r2SCAN+rVV10 gives CsPd2Pb (space group P4/nmm) a magnetic moment per atom of 0.00 Bohr magnetons per atom.